Relaxed structures from a DFT study of In on Hf's site next to interstitial H in HfO2 (P21/c)

They can include metastable forms and reference structures, such as a clean host or a free molecule. Learned potentials proposed many of the starting structures, and made any amorphous part.

A periodic cell (HHf47InO96, charge -2), relaxed in HSE06:
145
Lattice="-4.2489 10.3633 -5.2169 4.2489 10.3633 5.2169 11.0918 -5.1816 -5.2374" pbc="T T T"
Hf 7.774 5.544 -8.882
H 7.732 7.48 -8.439
O 5.942 6.444 -7.885
O 6.627 3.83 -7.717
O 6.575 9.128 -7.688
O 8.473 0.86 -7.041
O 3.304 6.011 -6.994
O 8.496 11.243 -7.043
O 8.427 5.915 -6.923
Hf 5.072 4.956 -6.731
Hf 5.055 10.161 -6.735
Hf 7.305 7.552 -6.437
Hf 7.305 2.375 -6.328
Hf 2.173 7.556 -6.3
O 9.03 8.621 -6.078
O 9.025 -1.718 -6.01
O 3.897 3.432 -6.022
O 9.046 3.411 -6.03
O -1.209 8.644 -6.01
O 3.888 8.645 -6.025
O 5.741 1.251 -5.357
O 10.849 6.433 -5.352
O 0.703 11.615 -5.355
O 10.853 11.621 -5.355
O 10.833 -3.905 -5.308
O 10.85 1.271 -5.348
O 0.616 6.428 -5.33
O 5.731 6.438 -5.327
O 5.749 11.636 -5.345
O 6.217 3.919 -5.109
O 1.094 9.101 -5.091
O 6.209 9.113 -5.121
O -1.894 11.828 -4.554
O 8.041 1.723 -4.421
O 2.929 6.907 -4.413
O 8.041 6.918 -4.449
O 2.966 12.08 -4.424
O 8.064 12.081 -4.439
Hf 4.667 7.98 -4.156
Hf 9.75 7.972 -4.167
Hf -0.444 13.153 -4.161
Hf 9.835 -2.396 -4.11
Hf 4.645 2.8 -4.143
Hf 9.764 2.801 -4.142
Hf -0.478 8.002 -4.117
Hf 4.664 13.177 -4.144
Hf 9.788 13.203 -4.143
Hf 6.878 0.207 -3.707
Hf 11.979 0.218 -3.709
Hf 1.748 5.389 -3.698
Hf 6.883 5.416 -3.729
Hf 11.994 5.396 -3.703
Hf 1.772 10.579 -3.706
Hf 6.882 10.58 -3.726
Hf 11.98 10.571 -3.713
Hf 6.883 15.77 -3.696
O 8.571 -0.878 -3.417
O 3.478 4.312 -3.427
O 8.6 4.322 -3.436
O -1.651 9.454 -3.356
O 3.486 9.49 -3.422
O 8.6 9.495 -3.445
O 8.55 14.638 -3.404
O 3.479 14.677 -3.416
O 5.306 1.338 -2.746
O 10.425 1.362 -2.731
O 0.187 6.519 -2.719
O 5.321 6.528 -2.734
O 10.422 6.518 -2.742
O 0.213 11.685 -2.713
O 5.316 11.692 -2.748
O 10.419 11.689 -2.748
O 5.289 16.884 -2.733
O 5.777 -1.33 -2.497
O 0.643 3.864 -2.536
O 5.795 3.856 -2.512
O 10.906 3.86 -2.505
O 0.694 9.023 -2.489
O 5.796 9.03 -2.51
O 10.898 9.023 -2.51
O 0.684 14.211 -2.495
O 5.772 14.204 -2.508
O 2.526 0.853 -1.914
O 7.609 0.892 -1.829
O 2.508 6.058 -1.82
O 7.624 6.059 -1.83
O 12.735 6.057 -1.82
O 2.521 11.241 -1.817
O 7.619 11.224 -1.834
O 2.502 16.426 -1.811
Hf 4.188 -0.195 -1.535
Hf -0.894 4.948 -1.513
Hf 4.235 4.972 -1.535
Hf 9.344 4.976 -1.54
Hf -0.89 10.116 -1.51
Hf 4.226 10.14 -1.539
Hf 9.339 10.145 -1.547
Hf -0.889 15.32 -1.535
Hf 4.217 15.327 -1.528
In 1.371 2.41 -1.085
Hf 6.448 2.391 -1.104
Hf 11.575 2.387 -1.097
Hf 1.327 7.547 -1.089
Hf 6.443 7.557 -1.099
Hf 11.575 7.56 -1.084
Hf 1.324 12.73 -1.092
Hf 6.44 12.73 -1.109
Hf 1.319 17.932 -1.075
O 3.131 3.502 -0.789
O 8.175 3.471 -0.817
O 13.279 3.487 -0.812
O 3.04 8.649 -0.802
O 8.159 8.643 -0.825
O 3.035 13.831 -0.806
O 4.877 6.438 -0.12
O 9.989 6.441 -0.13
O 4.874 11.619 -0.148
O 5.409 3.928 0.115
O 10.477 3.935 0.101
O 0.226 3.981 0.132
O 0.246 9.106 0.122
O 5.35 9.094 0.096
O 10.462 9.106 0.099
O 0.23 14.286 0.107
O 5.354 14.28 0.096
O 0.249 19.501 0.122
O 2.077 6.892 0.796
O 7.191 6.892 0.78
O 12.295 6.906 0.802
O 2.063 12.076 0.79
O 7.187 12.067 0.762
O 2.069 17.25 0.802
Hf 3.784 7.993 1.088
Hf 8.904 7.989 1.075
Hf 3.789 13.16 1.087
Hf 6.011 5.399 1.519
Hf 6.005 10.586 1.506
O 2.603 4.282 1.801
O 2.6 9.473 1.82
O 7.722 9.465 1.785
O 2.587 14.65 1.814
O 4.385 11.643 2.424
O 4.438 6.51 2.488
O 4.921 9.015 2.717
Hf 3.394 10.181 3.712

A periodic cell (HHf47InO96, charge -1, net moment 1 μB), relaxed in HSE06:
145
Lattice="-4.2489 10.3633 -5.2169 4.2489 10.3633 5.2169 11.0918 -5.1816 -5.2374" pbc="T T T"
Hf 7.729 5.392 -8.928
O 6.163 6.517 -7.958
O 6.649 3.846 -7.729
O 6.651 9.023 -7.73
O 8.494 11.197 -7.055
O 8.477 0.872 -7.032
O 8.465 6.042 -7.036
O 3.357 6.055 -7.037
Hf 5.067 4.971 -6.772
Hf 5.088 10.148 -6.741
Hf 7.302 2.382 -6.316
Hf 2.183 7.559 -6.312
Hf 7.302 7.554 -6.32
O 9.027 -1.721 -6.036
O 3.91 3.461 -6.034
O 9.016 3.462 -6.029
O 3.917 8.628 -6.041
O 9.027 8.628 -6.039
O -1.23 8.653 -6.025
O 10.855 11.603 -5.351
O 0.629 11.663 -5.398
O 10.845 -3.928 -5.349
O 5.741 1.262 -5.349
O 10.851 1.253 -5.348
O 0.616 6.423 -5.33
O 5.743 6.433 -5.35
O 10.841 6.426 -5.331
O 5.743 11.619 -5.343
O 6.218 3.928 -5.117
O 1.063 9.075 -5.149
O 6.226 9.107 -5.121
O 8.04 1.728 -4.411
O 2.923 6.914 -4.413
O 8.045 6.905 -4.426
O -2.184 12.075 -4.42
O 8.056 12.067 -4.442
O 2.884 12.258 -4.309
Hf 4.649 2.811 -4.158
Hf 9.755 13.168 -4.156
Hf 4.822 13.305 -4.187
Hf 9.752 -2.378 -4.147
Hf 9.767 2.812 -4.148
Hf -0.475 7.981 -4.139
Hf 4.655 7.992 -4.143
Hf 9.764 7.988 -4.141
Hf -0.456 13.139 -4.137
H 2.51 12.97 -3.763
Hf 6.873 0.213 -3.704
Hf 11.994 0.201 -3.715
Hf 1.752 5.395 -3.706
Hf 6.88 5.402 -3.709
Hf 11.979 5.387 -3.71
In 1.736 10.48 -3.667
Hf 6.867 10.583 -3.701
Hf 11.98 10.576 -3.71
Hf 6.825 15.756 -3.72
O 8.596 -0.852 -3.419
O 3.479 4.315 -3.422
O 8.587 4.311 -3.419
O -1.653 9.486 -3.412
O 3.573 9.528 -3.438
O 8.594 9.492 -3.424
O 3.392 14.601 -3.353
O 8.589 14.668 -3.436
O 5.318 1.344 -2.754
O 10.423 1.325 -2.743
O 0.186 6.489 -2.728
O 5.307 6.514 -2.731
O 10.423 6.518 -2.733
O 0.144 11.701 -2.697
O 5.34 11.735 -2.722
O 10.422 11.699 -2.741
O 5.273 16.892 -2.716
O 5.792 -1.327 -2.514
O 0.673 3.839 -2.498
O 10.904 3.839 -2.549
O 5.785 3.852 -2.51
O 0.623 8.965 -2.484
O 5.819 9.027 -2.498
O 10.901 9.029 -2.508
O 0.678 14.192 -2.498
O 5.823 14.237 -2.479
O 2.5 0.874 -1.814
O 7.601 0.865 -1.758
O 2.495 6.043 -1.809
O 12.724 6.029 -1.811
O 7.618 6.053 -1.815
O 7.634 11.24 -1.817
O 2.496 16.426 -1.804
O 2.518 11.254 -1.742
Hf 4.222 -0.213 -1.524
Hf -0.893 4.968 -1.522
Hf 4.209 4.971 -1.527
Hf 9.349 4.974 -1.518
Hf -0.895 10.15 -1.53
Hf 9.337 10.149 -1.537
Hf 4.222 10.166 -1.538
Hf -0.887 15.311 -1.527
Hf 4.202 15.32 -1.524
Hf 1.324 2.372 -1.086
Hf 6.421 2.404 -1.144
Hf 11.569 2.358 -1.13
Hf 1.322 7.551 -1.087
Hf 6.443 7.558 -1.096
Hf 11.561 7.552 -1.101
Hf 1.316 12.719 -1.065
Hf 6.437 12.732 -1.095
Hf 1.313 17.922 -1.085
O 13.328 3.405 -0.864
O 8.192 3.449 -0.818
O 3.043 3.462 -0.811
O 3.05 8.634 -0.825
O 8.159 8.648 -0.81
O 3.024 13.841 -0.767
O 4.87 6.441 -0.122
O 9.988 6.482 -0.137
O 4.874 11.624 -0.106
O 10.678 3.911 0.003
O 0.241 3.92 0.113
O 5.369 3.928 0.104
O 0.244 9.104 0.106
O 5.356 9.108 0.107
O 10.472 9.124 0.101
O 0.233 14.284 0.124
O 5.351 14.283 0.109
O 0.244 19.471 0.116
O 2.069 6.902 0.807
O 7.189 6.893 0.795
O 12.282 6.923 0.793
O 2.05 12.101 0.841
O 7.189 12.078 0.792
O 2.061 17.259 0.801
Hf 3.786 7.991 1.073
Hf 8.904 7.991 1.076
Hf 3.78 13.169 1.092
Hf 6.005 5.408 1.529
Hf 6.007 10.578 1.519
O 2.622 4.295 1.793
O 2.621 9.504 1.788
O 7.726 9.495 1.799
O 2.608 14.677 1.819
O 4.435 6.514 2.49
O 4.44 11.693 2.499
O 4.922 9.026 2.712
Hf 3.355 10.141 3.692

A periodic cell (HHf47InO96, charge +1, net moment 1 μB), relaxed in HSE06:
145
Lattice="-4.2489 10.3633 -5.2169 4.2489 10.3633 5.2169 11.0918 -5.1816 -5.2374" pbc="T T T"
Hf 7.738 5.393 -8.935
O 6.178 6.518 -7.958
O 6.657 3.846 -7.733
O 6.653 9.032 -7.731
O 8.49 0.877 -7.059
O 3.381 6.069 -7.035
O 8.489 6.062 -7.048
O 8.477 11.235 -7.047
Hf 5.096 4.976 -6.757
Hf 5.08 10.151 -6.745
Hf 7.306 2.374 -6.323
Hf 2.182 7.563 -6.312
Hf 7.305 7.56 -6.325
O 9.012 -1.7 -6.017
O 3.918 3.468 -6.04
O 9.016 3.465 -6.03
O 9.028 8.642 -6.036
O -1.241 8.653 -6.026
O 3.894 8.661 -6.006
O 10.856 -3.923 -5.356
O 10.847 1.247 -5.351
O 5.743 1.259 -5.352
O 10.839 11.61 -5.353
O 0.632 11.65 -5.397
O 0.623 6.416 -5.343
O 10.837 6.443 -5.326
O 5.734 6.452 -5.344
O 5.722 11.642 -5.329
O 1.048 9.051 -5.166
O 6.225 3.933 -5.124
O 6.217 9.122 -5.121
O 8.045 1.711 -4.424
O 2.918 6.933 -4.406
O 8.039 6.905 -4.428
O -2.168 12.07 -4.429
O 8.037 12.094 -4.434
Hf 9.773 -2.367 -4.15
Hf 4.656 2.81 -4.158
O 2.858 12.226 -4.226
Hf -0.466 13.154 -4.151
Hf 9.766 13.174 -4.151
Hf 9.755 2.796 -4.15
Hf -0.488 7.965 -4.143
Hf 4.639 8.008 -4.136
Hf 9.744 7.98 -4.135
Hf 4.793 13.214 -4.131
H 2.436 12.97 -3.772
Hf 6.872 0.207 -3.703
Hf 11.979 0.207 -3.721
Hf 1.762 5.4 -3.708
Hf 6.867 5.403 -3.717
Hf 11.962 5.359 -3.716
In 1.692 10.432 -3.72
Hf 6.882 10.577 -3.705
Hf 11.979 10.575 -3.707
Hf 6.901 15.793 -3.701
O 8.587 -0.872 -3.4
O 3.486 4.321 -3.43
O 8.582 4.301 -3.418
O -1.64 9.488 -3.409
O 8.594 9.503 -3.431
O 3.535 9.566 -3.365
O 3.464 14.631 -3.417
O 8.599 14.681 -3.426
O 5.318 1.342 -2.757
O 10.417 1.333 -2.732
O 0.182 6.483 -2.737
O 5.305 6.519 -2.733
O 10.415 6.506 -2.736
O 0.247 11.714 -2.691
O 5.319 11.716 -2.718
O 10.421 11.697 -2.742
O 5.31 16.881 -2.735
O 5.791 -1.331 -2.517
O 0.678 3.842 -2.517
O 5.786 3.848 -2.513
O 10.9 3.849 -2.515
O 0.63 8.968 -2.48
O 5.821 9.022 -2.501
O 10.893 9.023 -2.513
O 0.676 14.228 -2.518
O 5.806 14.227 -2.519
O 12.755 6.099 -1.885
O 2.503 0.876 -1.823
O 7.599 0.873 -1.756
O 2.497 6.044 -1.815
O 7.614 6.038 -1.822
O 7.621 11.229 -1.816
O 2.509 16.433 -1.838
Hf 4.214 -0.22 -1.536
Hf -0.893 4.956 -1.533
Hf 4.21 4.975 -1.536
Hf 9.322 4.962 -1.539
Hf -0.897 10.141 -1.523
Hf 4.297 10.108 -1.488
Hf 9.338 10.15 -1.534
O 2.512 11.232 -1.487
Hf -0.913 15.34 -1.536
Hf 4.208 15.331 -1.538
Hf 6.408 2.402 -1.151
Hf 1.327 2.373 -1.097
Hf 11.567 2.376 -1.114
Hf 1.324 7.541 -1.087
Hf 6.458 7.542 -1.097
Hf 11.557 7.562 -1.108
Hf 6.463 12.739 -1.093
Hf 1.238 12.81 -1.066
Hf 1.313 17.922 -1.096
O 8.17 3.44 -0.78
O 3.048 3.465 -0.81
O 13.266 3.476 -0.825
O 3.064 8.62 -0.812
O 8.171 8.634 -0.823
O 3.013 13.858 -0.796
O 4.88 6.43 -0.118
O 9.997 6.441 -0.13
O 4.912 11.612 -0.114
O 0.246 3.92 0.103
O 5.376 3.914 0.109
O 10.506 3.948 0.093
O 0.234 9.096 0.115
O 5.372 9.092 0.107
O 10.475 9.113 0.099
O 0.236 14.277 0.119
O 5.356 14.277 0.092
O 0.236 19.466 0.108
O 2.144 11.975 0.686
O 2.067 6.892 0.803
O 7.203 6.89 0.781
O 12.316 6.903 0.77
O 7.198 12.087 0.79
O 2.065 17.233 0.781
Hf 3.776 7.983 1.08
Hf 8.913 7.989 1.069
Hf 3.823 13.178 1.061
Hf 6.007 5.421 1.508
Hf 6.021 10.58 1.521
O 2.608 4.302 1.8
O 2.594 9.47 1.808
O 7.73 9.489 1.791
O 2.576 14.601 1.818
O 4.437 6.517 2.488
O 4.443 11.7 2.482
O 4.914 9.034 2.708
Hf 3.358 10.154 3.68

A periodic cell (HHf47InO96), relaxed in HSE06:
145
Lattice="-4.2489 10.3633 -5.2169 4.2489 10.3633 5.2169 11.0918 -5.1816 -5.2374" pbc="T T T"
Hf 7.734 5.392 -8.934
O 6.168 6.52 -7.961
O 6.651 3.841 -7.733
O 6.657 9.028 -7.735
O 8.48 0.87 -7.042
O 8.464 6.039 -7.037
O 3.373 6.055 -7.03
O 8.489 11.216 -7.039
Hf 5.094 4.971 -6.76
Hf 5.084 10.147 -6.75
Hf 7.309 2.376 -6.319
Hf 2.182 7.568 -6.306
Hf 7.309 7.558 -6.325
O 9.028 -1.72 -6.04
O 3.916 3.461 -6.045
O 9.02 3.457 -6.028
O 3.917 8.631 -6.044
O 9.032 8.633 -6.045
O -1.229 8.652 -6.03
O 10.849 -3.923 -5.354
O 5.745 1.257 -5.353
O 5.749 6.437 -5.35
O 10.845 11.615 -5.358
O 0.63 11.664 -5.401
O 10.849 1.252 -5.346
O 0.619 6.422 -5.339
O 10.843 6.429 -5.331
O 5.726 11.637 -5.336
O 6.222 3.929 -5.122
O 1.062 9.07 -5.149
O 6.227 9.117 -5.129
O 8.043 1.725 -4.413
O 2.924 6.917 -4.415
O 8.046 6.912 -4.427
O -2.183 12.078 -4.423
O 8.034 12.095 -4.429
O 2.878 12.236 -4.311
Hf 9.778 -2.366 -4.152
Hf 4.651 2.811 -4.161
Hf 9.766 13.165 -4.154
Hf 9.768 2.805 -4.147
Hf -0.479 7.978 -4.139
Hf 4.655 7.995 -4.146
Hf 9.77 7.986 -4.149
Hf -0.457 13.138 -4.141
Hf 4.801 13.219 -4.146
H 2.467 12.938 -3.785
Hf 6.874 0.211 -3.707
Hf 11.996 0.205 -3.715
Hf 1.756 5.396 -3.709
Hf 6.875 5.408 -3.716
Hf 11.983 5.392 -3.708
In 1.724 10.46 -3.659
Hf 6.879 10.567 -3.699
Hf 11.984 10.574 -3.716
Hf 6.901 15.797 -3.7
O 8.6 -0.853 -3.421
O 3.483 4.317 -3.428
O 8.59 4.314 -3.426
O -1.653 9.484 -3.413
O 3.573 9.526 -3.436
O 8.602 9.502 -3.434
O 3.474 14.63 -3.419
O 8.605 14.69 -3.44
O 5.319 1.344 -2.76
O 10.429 1.329 -2.734
O 0.186 6.486 -2.732
O 5.307 6.519 -2.734
O 10.417 6.517 -2.732
O 0.144 11.702 -2.697
O 5.329 11.727 -2.73
O 10.421 11.696 -2.745
O 5.308 16.886 -2.73
O 5.792 -1.326 -2.514
O 0.676 3.837 -2.509
O 10.898 3.842 -2.512
O 5.786 3.854 -2.518
O 0.617 8.961 -2.476
O 5.822 9.032 -2.501
O 10.904 9.026 -2.514
O 0.706 14.193 -2.513
O 5.811 14.231 -2.52
O 2.501 0.873 -1.821
O 7.602 0.869 -1.763
O 2.496 6.045 -1.812
O 12.721 6.037 -1.808
O 7.614 6.05 -1.821
O 7.623 11.23 -1.815
O 2.51 16.419 -1.826
O 2.52 11.252 -1.747
Hf 4.221 -0.212 -1.527
Hf -0.891 4.966 -1.532
Hf 4.209 4.973 -1.533
Hf 9.331 4.972 -1.545
Hf -0.898 10.149 -1.526
Hf 9.34 10.149 -1.539
Hf 4.214 10.154 -1.531
Hf -0.88 15.313 -1.532
Hf 4.216 15.324 -1.529
Hf 6.415 2.405 -1.157
Hf 1.329 2.374 -1.095
Hf 11.576 2.365 -1.12
Hf 1.319 7.546 -1.084
Hf 6.444 7.562 -1.099
Hf 11.558 7.56 -1.105
Hf 1.318 12.717 -1.07
Hf 6.448 12.736 -1.09
Hf 1.321 17.919 -1.095
O 13.284 3.444 -0.838
O 3.047 3.464 -0.813
O 8.183 3.451 -0.802
O 3.046 8.632 -0.819
O 8.17 8.639 -0.819
O 3.038 13.834 -0.796
O 4.876 6.436 -0.121
O 9.994 6.443 -0.124
O 4.883 11.621 -0.115
O 0.25 3.926 0.107
O 5.377 3.922 0.103
O 10.515 3.951 0.091
O 0.242 9.103 0.122
O 5.356 9.103 0.105
O 10.476 9.114 0.098
O 0.238 14.289 0.111
O 5.362 14.283 0.094
O 0.236 19.469 0.108
O 2.071 6.898 0.809
O 7.195 6.896 0.789
O 12.301 6.931 0.794
O 2.055 12.099 0.834
O 7.191 12.082 0.787
O 2.061 17.254 0.788
Hf 3.785 7.991 1.075
Hf 8.907 7.993 1.073
Hf 3.785 13.168 1.08
Hf 6.01 5.411 1.51
Hf 6.009 10.576 1.514
O 2.627 4.301 1.8
O 2.614 9.497 1.798
O 7.729 9.495 1.792
O 2.611 14.674 1.806
O 4.446 6.509 2.484
O 4.438 11.691 2.491
O 4.919 9.025 2.71
Hf 3.358 10.15 3.69

A periodic cell (HHf47InO96, charge -1, net moment 1 μB), relaxed in HSE06:
145
Lattice="-4.2489 10.3633 -5.2169 4.2489 10.3633 5.2169 11.0918 -5.1816 -5.2374" pbc="T T T"
Hf 7.716 5.385 -8.912
H 8.221 7.622 -8.348
O 6.113 6.497 -7.942
O 6.636 3.833 -7.735
O 6.595 9.067 -7.721
O 8.465 0.853 -7.041
O 3.347 6.042 -7.028
O 8.476 11.23 -7.036
O 8.413 5.912 -6.947
Hf 5.078 4.969 -6.75
Hf 5.066 10.151 -6.754
Hf 7.319 7.557 -6.37
Hf 7.301 2.367 -6.322
Hf 2.179 7.557 -6.31
O 9.042 3.409 -6.052
O 9.037 8.629 -6.061
O 9.011 -1.728 -6.04
O 3.906 3.455 -6.034
O -1.199 8.621 -6.029
O 3.896 8.644 -6.035
O 10.848 1.267 -5.356
O 10.839 6.433 -5.352
O 5.738 11.624 -5.351
O 10.846 11.618 -5.355
O 10.83 -3.94 -5.305
O 5.73 1.252 -5.349
O 0.619 6.429 -5.336
O 5.727 6.437 -5.346
O 0.637 11.62 -5.334
O 6.218 3.923 -5.124
O 1.099 9.104 -5.108
O 6.213 9.108 -5.126
O 8.034 1.723 -4.426
O 2.927 6.904 -4.424
O 8.037 6.923 -4.432
O 2.938 12.081 -4.426
O 8.042 12.087 -4.433
O -2.103 12.04 -4.338
Hf 9.765 -2.381 -4.153
Hf 9.76 2.8 -4.155
Hf 4.654 7.983 -4.155
Hf 9.759 7.982 -4.158
Hf 4.653 13.168 -4.151
Hf 9.759 13.172 -4.156
Hf 4.645 2.807 -4.144
Hf -0.466 7.985 -4.135
Hf -0.41 13.191 -4.137
Hf 6.861 0.211 -3.708
Hf 11.976 0.221 -3.718
Hf 1.748 5.386 -3.7
Hf 6.874 5.408 -3.726
Hf 11.985 5.391 -3.711
Hf 1.759 10.573 -3.702
Hf 6.868 10.575 -3.72
Hf 11.98 10.572 -3.717
Hf 6.868 15.761 -3.708
O 8.566 -0.871 -3.431
O 3.476 4.315 -3.426
O 8.594 4.322 -3.446
O -1.642 9.479 -3.411
O 3.479 9.492 -3.425
O 8.592 9.501 -3.444
O 3.486 14.679 -3.426
O 8.58 14.671 -3.427
O 5.296 1.338 -2.735
O 10.416 1.345 -2.741
O 0.184 6.517 -2.726
O 5.314 6.527 -2.741
O 10.413 6.515 -2.742
O 0.199 11.692 -2.712
O 5.306 11.695 -2.745
O 10.411 11.692 -2.744
O 5.298 16.879 -2.734
O 5.781 -1.336 -2.51
O 10.895 3.849 -2.515
O 0.64 3.865 -2.54
O 5.791 3.851 -2.517
O 0.677 9.023 -2.502
O 5.789 9.032 -2.512
O 10.89 9.022 -2.519
O 0.684 14.212 -2.503
O 5.785 14.206 -2.513
O 2.49 0.819 -1.83
O 7.603 0.876 -1.824
O 7.611 6.049 -1.824
O 12.72 6.046 -1.822
O 2.499 6.052 -1.817
O 2.506 11.231 -1.814
O 7.611 11.228 -1.827
O 2.502 16.412 -1.811
Hf 4.192 -0.206 -1.538
Hf -0.898 4.952 -1.526
Hf 4.225 4.969 -1.535
Hf 9.329 4.967 -1.546
Hf -0.9 10.131 -1.518
Hf 4.221 10.144 -1.535
Hf 9.329 10.147 -1.547
Hf -0.893 15.332 -1.533
Hf 4.219 15.321 -1.531
In 1.349 2.424 -1.082
Hf 6.436 2.38 -1.103
Hf 11.559 2.383 -1.106
Hf 1.323 7.552 -1.093
Hf 6.437 7.559 -1.102
Hf 11.549 7.553 -1.104
Hf 1.323 12.73 -1.088
Hf 6.438 12.735 -1.103
Hf 1.324 17.919 -1.088
O 3.134 3.481 -0.78
O 8.166 3.453 -0.828
O 13.277 3.467 -0.824
O 3.041 8.644 -0.81
O 8.157 8.639 -0.828
O 3.04 13.82 -0.816
O 4.873 6.44 -0.122
O 9.977 6.434 -0.132
O 4.875 11.622 -0.144
O 5.414 3.935 0.111
O 10.468 3.927 0.094
O 0.203 3.967 0.134
O 0.237 9.108 0.11
O 5.348 9.104 0.102
O 10.46 9.106 0.091
O 0.237 14.287 0.104
O 5.354 14.283 0.091
O 0.249 19.464 0.119
O 2.065 6.903 0.798
O 7.185 6.905 0.786
O 12.278 6.907 0.79
O 2.054 12.08 0.793
O 7.179 12.085 0.785
O 2.064 17.258 0.802
Hf 3.781 7.993 1.083
Hf 8.902 7.991 1.072
Hf 3.785 13.158 1.082
Hf 6.019 5.407 1.514
Hf 6 10.588 1.523
O 2.626 4.329 1.792
O 2.597 9.479 1.807
O 7.726 9.485 1.783
O 2.589 14.659 1.8
O 4.38 11.647 2.426
O 4.442 6.512 2.489
O 4.914 9.014 2.718
Hf 3.377 10.177 3.697

A periodic cell (HHf47InO96, charge -2), relaxed in HSE06:
145
Lattice="-4.2489 10.3633 -5.2169 4.2489 10.3633 5.2169 11.0918 -5.1816 -5.2374" pbc="T T T"
Hf 7.728 5.392 -8.928
O 6.164 6.516 -7.96
O 6.651 3.853 -7.729
O 6.652 9.021 -7.728
O 8.501 11.184 -7.073
O 8.482 0.883 -7.034
O 8.47 6.046 -7.039
O 3.342 6.054 -7.045
Hf 5.047 4.973 -6.786
Hf 5.089 10.147 -6.739
Hf 7.3 2.39 -6.318
Hf 2.183 7.552 -6.321
Hf 7.299 7.551 -6.318
O 9.034 -1.709 -6.036
O 3.904 3.465 -6.032
O 9.015 3.471 -6.025
O 3.922 8.621 -6.045
O 9.027 8.626 -6.036
O -1.228 8.653 -6.028
O 5.738 1.276 -5.354
O 10.855 1.255 -5.353
O 5.743 6.432 -5.353
O 10.867 11.593 -5.353
O 0.62 11.658 -5.4
O 10.848 -3.931 -5.35
O 0.615 6.422 -5.33
O 10.843 6.425 -5.333
O 5.752 11.607 -5.346
O 1.066 9.076 -5.152
O 6.217 3.93 -5.117
O 6.228 9.1 -5.119
O 8.077 12.043 -4.457
O 8.041 1.727 -4.414
O 2.923 6.912 -4.415
O 8.049 6.9 -4.425
O -2.181 12.073 -4.422
O 2.88 12.259 -4.319
Hf 4.649 2.814 -4.164
Hf 9.749 13.173 -4.162
Hf 4.827 13.371 -4.243
Hf 9.74 -2.384 -4.149
Hf 9.762 2.827 -4.137
Hf -0.47 7.983 -4.144
Hf 4.66 7.986 -4.146
Hf 9.767 7.987 -4.134
Hf -0.452 13.138 -4.14
Hf 6.767 15.735 -3.756
Hf 6.876 0.217 -3.708
Hf 11.993 0.199 -3.721
Hf 1.75 5.396 -3.711
Hf 6.896 5.393 -3.699
Hf 11.973 5.384 -3.706
In 1.745 10.488 -3.675
Hf 6.861 10.593 -3.705
Hf 11.98 10.58 -3.711
H 2.546 12.977 -3.749
O 8.597 -0.852 -3.422
O 3.476 4.315 -3.423
O 8.578 4.299 -3.406
O -1.651 9.485 -3.412
O 3.575 9.523 -3.442
O 8.59 9.483 -3.418
O 8.582 14.656 -3.438
O 3.334 14.556 -3.318
O 5.316 1.343 -2.759
O 10.417 1.322 -2.753
O 0.189 6.493 -2.732
O 5.308 6.51 -2.731
O 10.438 6.528 -2.73
O 0.146 11.701 -2.699
O 5.348 11.73 -2.718
O 10.427 11.706 -2.744
O 5.246 16.905 -2.706
O 10.916 3.844 -2.562
O 5.794 -1.327 -2.518
O 0.673 3.843 -2.498
O 5.78 3.849 -2.511
O 0.627 8.968 -2.488
O 5.82 9.022 -2.501
O 10.905 9.043 -2.508
O 0.662 14.191 -2.493
O 5.824 14.237 -2.473
O 7.591 0.844 -1.756
O 2.501 0.875 -1.814
O 2.495 6.043 -1.811
O 12.743 6.029 -1.819
O 7.617 6.052 -1.799
O 7.646 11.255 -1.826
O 2.49 16.425 -1.801
O 2.521 11.256 -1.744
Hf 4.223 -0.214 -1.528
Hf -0.89 4.974 -1.521
Hf 4.211 4.971 -1.53
Hf -0.89 10.151 -1.533
Hf 4.23 10.174 -1.547
Hf 9.338 10.153 -1.538
Hf -0.89 15.307 -1.529
Hf 4.203 15.316 -1.539
Hf 9.364 4.979 -1.439
Hf 11.569 2.347 -1.141
Hf 1.322 2.372 -1.085
Hf 6.424 2.398 -1.144
Hf 1.325 7.554 -1.089
Hf 6.446 7.556 -1.095
Hf 11.574 7.552 -1.111
Hf 1.319 12.721 -1.064
Hf 6.429 12.732 -1.107
Hf 1.311 17.92 -1.087
O 8.198 3.399 -0.86
O 13.368 3.375 -0.887
O 3.042 3.461 -0.815
O 3.054 8.635 -0.83
O 8.15 8.662 -0.805
O 3.018 13.848 -0.754
O 4.867 6.444 -0.127
O 10.006 6.558 -0.147
O 4.869 11.629 -0.105
O 10.797 3.889 -0.033
O 0.244 3.917 0.111
O 5.365 3.93 0.099
O 0.246 9.105 0.098
O 5.356 9.115 0.104
O 10.472 9.148 0.097
O 0.233 14.279 0.129
O 5.348 14.284 0.107
O 0.257 19.471 0.118
O 2.071 6.903 0.802
O 7.183 6.899 0.804
O 12.287 6.92 0.782
O 2.05 12.102 0.84
O 7.188 12.079 0.787
O 2.066 17.261 0.801
Hf 3.788 7.994 1.068
Hf 8.909 7.994 1.074
Hf 3.777 13.172 1.092
Hf 6.004 5.406 1.531
Hf 6.009 10.582 1.516
O 2.62 4.29 1.784
O 2.627 9.507 1.778
O 7.726 9.502 1.798
O 2.608 14.68 1.823
O 4.433 6.515 2.487
O 4.445 11.696 2.499
O 4.929 9.026 2.708
Hf 3.359 10.134 3.689
